Simulation summary

low-density a-InGaZnO4 model with ρ = 5.53 g·cm⁻³, O atom (bonded to 3 In and 1 Zn at 2.05 to 2.15 Å), defect-free, melt-quenched sample 6
functional: r2SCAN with semicore states
remark: such values missed their lab check; a learned potential made the glass
nuclear quadrupole coupling constant C_Q of ¹⁷O: -2.91 MHz